Within r2SCAN ΔSCF, an O atom (neighbours Ga at 1.82 Å (which has 4 O), In at 2.25 Å (6 O), In at 2.31 Å (6 O), In at 2.39 Å (6 O); 2.19 Å from the defect) at an O vacancy (charge +2; the missing O was bonded to 2 In and 1 Ga; nearest metals In at 2.0 Å, In at 2.3 Å, Ga at 2.5 Å, In at 3.1 Å and In at 3.4 Å) in amorphous In-Ga-Zn oxide (In:Ga:Zn = 2:1:1) (remark: not checked against measurements; a learned potential made the glass; includes a lasting rearrangement of the glass; without the cell's charged background, about 0.2 eV higher per unit of positive charge) is found to have an oxygen 1s core-level binding energy minus its mean value in the film without defects of 0.68 eV.